DFT results

crystal & case & theory & remark & result \\
\hline
underdense amorphous InGaZnO$_4$ of density 4.75 g/cm³ & In atom (neighbours O at 2.02, 2.06, 2.06 and 2.11 Å; nearest metal Zn at 3.26 Å; 4.72 Å from the defect) at an O vacancy holding one H (charge 0; as H on metal; the missing O was bonded to 2 In and 1 Ga; nearest metals Ga at 1.8 Å, In at 2.2 Å, In at 2.4 Å, Ga at 3.3 Å and Zn at 3.3 Å) & DFT-r2SCAN & a learned potential made the glass; it may ionize in a larger cell; this form is never the stable one in HSE06 & net s spin on the atom (in its PAW sphere) 0.008 electrons; net p spin on the atom (in its PAW sphere) 0.003 electrons; net d spin on the atom (in its PAW sphere) 0.001 electrons \\
amorphous In-Ga-Zn-O (In:Ga:Zn = 5:1:6) & H atom (neighbours Zn at 1.70 Å (which has 4 O), In at 2.28 Å (4 O); nearest O at 2.39 and 2.46 Å) with the most spin in its sphere at interstitial H (charge 0; as H on metal; nearest metals Zn at 1.7 Å, In at 2.3 Å, In at 2.5 Å, In at 3.1 Å and Zn at 3.2 Å) & DFT-r2SCAN & a learned potential made the glass; the structure isn't a minimum in HSE06; this form is never the stable one in HSE06 & net s spin on the atom (in its PAW sphere) 0.194 electrons \\
amorphous In-Ga-Zn-O (In:Ga:Zn = 3:1:1) & In atom (neighbours O at 2.11, 2.12, 2.15, 2.18 and 2.24 Å; nearest metal Ga at 3.00 Å; 2.11 Å from the defect) at an O vacancy (charge +1; the missing O was bonded to 3 In; nearest metals In at 2.0 Å, In at 2.1 Å, In at 2.3 Å, In at 3.3 Å and Ga at 3.6 Å) & DFT-r2SCAN & a learned potential made the glass; it may ionize in a larger cell; this form is never the stable one in HSE06 & net s spin on the atom (in its PAW sphere) 0.036 electrons; net p spin on the atom (in its PAW sphere) 0.026 electrons; net d spin on the atom (in its PAW sphere) 0.008 electrons \\
amorphous In-Ga-Zn-O (In:Ga:Zn = 1:4:1) & Ga atom (neighbours O at 1.79, 1.81 and 1.83 Å; nearest metal Ga at 2.92 Å; 1.91 Å from the defect) at an O vacancy (charge +1; the missing O was bonded to 2 Ga and 1 Zn; nearest metals Ga at 1.8 Å, Ga at 1.9 Å, Zn at 2.2 Å, Zn at 3.6 Å and Zn at 3.7 Å) & DFT-r2SCAN & a learned potential made the glass; this form is never the stable one in HSE06 & net s spin on the atom (in its PAW sphere) 0.029 electrons; net p spin on the atom (in its PAW sphere) 0.052 electrons; net d spin on the atom (in its PAW sphere) 0.011 electrons \\
amorphous indium-zinc oxide (1:5 In:Zn) & Zn atom (neighbours O at 1.86, 1.91, 1.98 and 2.09 Å; H at 1.81 Å; nearest metal In at 2.90 Å; 1.81 Å from the defect) at interstitial H (charge 0; as H on metal; nearest metals Zn at 1.8 Å, In at 2.0 Å, Zn at 2.8 Å, Zn at 2.9 Å and Zn at 3.0 Å) & HSE06 on r2SCAN geometries & a learned potential made the glass; the structure isn't a minimum in HSE06; this form is never the stable one in HSE06 & net s spin on the atom (in its PAW sphere) -0.012 electrons; net p spin on the atom (in its PAW sphere) -0.005 electrons; net d spin on the atom (in its PAW sphere) 0.061 electrons \\
amorphous In-Ga-Zn-O (In:Ga:Zn = 1:2:1) & Ga atom (neighbours O at 1.84, 1.87 and 1.95 Å; nearest metal Zn at 2.94 Å; 1.9 Å from the defect) with the most spin in its sphere at an O vacancy (charge +1; the missing O was bonded to 3 Ga; nearest metals Ga at 1.8 Å, Ga at 1.9 Å, Ga at 2.1 Å, Zn at 2.7 Å and Ga at 3.6 Å) & DFT-r2SCAN & a learned potential made the glass; this form is never the stable one in HSE06 & net s spin on the atom (in its PAW sphere) 0.139 electrons; net p spin on the atom (in its PAW sphere) 0.126 electrons; net d spin on the atom (in its PAW sphere) 0.006 electrons \\
amorphous indium-zinc oxide (1:2 In:Zn) & In atom (neighbours O at 2.10, 2.10, 2.10 and 2.26 Å; nearest metal Zn at 2.89 Å; 1.81 Å from the defect) with the most spin in its sphere at an O vacancy (charge +1; the missing O was bonded to 1 In and 3 Zn; nearest metals Zn at 1.7 Å, In at 1.8 Å, Zn at 2.2 Å, Zn at 2.7 Å and In at 3.2 Å) & LAK on r2SCAN geometries & a learned potential made the glass; it may ionize in a larger cell; this form is never the stable one in HSE06 & net s spin on the atom (in its PAW sphere) 0.064 electrons; net p spin on the atom (in its PAW sphere) 0.048 electrons; net d spin on the atom (in its PAW sphere) 0.008 electrons \\
amorphous gallium-zinc oxide (5:1 Ga:Zn) & Ga atom (neighbours O at 1.87, 1.88, 1.98, 1.99 and 2.01 Å; nearest metal Ga at 2.71 Å; 4.67 Å from the defect) at an O vacancy holding one H (charge 0; as H on metal; the missing O was bonded to 3 Ga and 1 Zn; nearest metals Ga at 1.6 Å, Ga at 1.9 Å, Ga at 2.3 Å, Zn at 2.7 Å and Ga at 3.4 Å) & HSE06 on r2SCAN geometries & a learned potential made the glass; this form is never the stable one in HSE06 & net s spin on the atom (in its PAW sphere) 0.001 electrons; net p spin on the atom (in its PAW sphere) 0.001 electrons; net d spin on the atom (in its PAW sphere) 0.000 electrons \\
amorphous gallium-zinc oxide (1:5 Ga:Zn) & Zn atom (neighbours O at 1.85, 2.02 and 2.07 Å; H at 1.67 Å; nearest metal Ga at 2.75 Å; 1.67 Å from the defect) at interstitial H (charge 0; as H on metal; nearest metals Zn at 1.7 Å, Zn at 1.8 Å, Zn at 3.1 Å, Zn at 3.3 Å and Ga at 3.3 Å) & LAK on r2SCAN geometries & a learned potential made the glass; the structure isn't a minimum in HSE06; this form is never the stable one in HSE06 & net s spin on the atom (in its PAW sphere) 0.002 electrons; net p spin on the atom (in its PAW sphere) 0.012 electrons; net d spin on the atom (in its PAW sphere) 0.036 electrons \\
amorphous In-Ga oxide (In:Ga = 1:1) & H atom (no metal; nearest O at 2.08 and 2.45 Å; H at 0.760 Å) at an O vacancy holding two H (charge +1; as H2; the missing O was bonded to 1 In and 2 Ga; nearest metals Ga at 1.8 Å, In at 2.1 Å, Ga at 3.0 Å, Ga at 3.0 Å and Ga at 3.2 Å) & LAK on r2SCAN geometries & a learned potential made the glass; it may ionize in a larger cell; this form is never the stable one in HSE06 & net s spin on the atom (in its PAW sphere) 0.019 electrons \\
Ga$_2$O$_3$ in the amorphous phase & O atom (neighbours Ga at 1.87 Å (which has 5 O), Ga at 1.89 Å (5 O), Ga at 1.93 Å (3 O); 2.9 Å from the defect) at an O vacancy (charge +1; the missing O was bonded to 3 Ga; nearest metals Ga at 1.6 Å, Ga at 2.8 Å, Ga at 2.9 Å, Ga at 3.2 Å and Ga at 3.3 Å) & LAK on r2SCAN geometries & a learned potential made the glass; this form is never the stable one in HSE06 & net s spin on the atom (in its PAW sphere) 0.004 electrons; net p spin on the atom (in its PAW sphere) 0.052 electrons \\
amorphous In-Ga-Zn-O (In:Ga:Zn = 4:2:3) & In atom (neighbours O at 2.03, 2.08, 2.09 and 2.54 Å; nearest metal Ga at 3.05 Å; 1.94 Å from the defect) with the most spin in its sphere at an O vacancy (charge +1; the missing O was bonded to 2 In and 2 Zn; nearest metals In at 1.9 Å, Zn at 2.2 Å, In at 2.3 Å, Zn at 2.6 Å and In at 3.4 Å) & LAK on r2SCAN geometries & a learned potential made the glass; this form is never the stable one in HSE06 & net s spin on the atom (in its PAW sphere) 0.086 electrons; net p spin on the atom (in its PAW sphere) 0.080 electrons; net d spin on the atom (in its PAW sphere) 0.003 electrons \\